Calculated properties

LiSr$_2$Zn$_2$GaN$_4$ (P2$_1$/m) by a fit to the RPA's screening (on r²SCAN's bands) => inverse range of the screening 1.36 Å⁻¹
BaInGe$_4$N$_7$ (P6$_3$mc) by a fit to the RPA's screening (on r²SCAN's bands) => inverse range of the screening 1.40 Å⁻¹
Sr$_3$WO$_6$ (R-3) by a fit to the RPA's screening (on r²SCAN's bands) => inverse range of the screening 1.35 Å⁻¹
Mg$_{19}$Cd$_5$Te$_{23}$ (Amm2) by a fit to the RPA's screening (on r²SCAN's bands) => inverse range of the screening 1.09 Å⁻¹
Li$_3$Ca$_2$PN$_4$ (C2/m) by a fit to the RPA's screening (on r²SCAN's bands) => inverse range of the screening 1.36 Å⁻¹
ScSbS$_3$ (P2$_1$/m) by a fit to the RPA's screening (on r²SCAN's bands) => inverse range of the screening 1.25 Å⁻¹
Si$_3$CO$_4$ (Cmcm) by a fit to the RPA's screening (on r²SCAN's bands) => inverse range of the screening 1.38 Å⁻¹
CsSnIO6 (P312) by a fit to the RPA's screening (on r²SCAN's bands) => inverse range of the screening 1.31 Å⁻¹
NaSn$_2$I$_5$ (Cmcm) by a fit to the RPA's screening (on r²SCAN's bands) => inverse range of the screening 1.02 Å⁻¹
alpha-Bi2O2(SeO3) (Aem2) by a fit to the RPA's screening (on r²SCAN's bands) => inverse range of the screening 1.29 Å⁻¹
BaZn(PO4)F (P21/c) by a fit to the RPA's screening (on r²SCAN's bands) => inverse range of the screening 1.39 Å⁻¹
CsAgHfSe$_2$S (P2$_1$/m) by a fit to the RPA's screening (on r²SCAN's bands) => inverse range of the screening 1.23 Å⁻¹